Within r2SCAN, Al3V in I4/mmm (D022 structure, [001] tensile loading, all other stress components relaxed to zero) (remark: run without spin, though a magnetic state lies lower at the highest stress) is found to have a length of the most stretched V–Al bond at 0% tensile strain of 2.782 angstrom, a length of the most stretched V–Al bond at 1% tensile strain of 2.795 angstrom, a length of the most stretched V–Al bond at 2.5% tensile strain of 2.816 angstrom, a length of the most stretched V–Al bond at 5% tensile strain of 2.852 angstrom, a length of the most stretched V–Al bond at 7.5% tensile strain of 2.889 angstrom and a length of the most stretched V–Al bond at 10% tensile strain of 2.926 angstrom.